Q: What does r2SCAN meta-GGA give for NaTiPdAgBi2 [I2_12_12_1]?
A: The shear modulus μ is 27 GPa and the E-modulus is 72 GPa.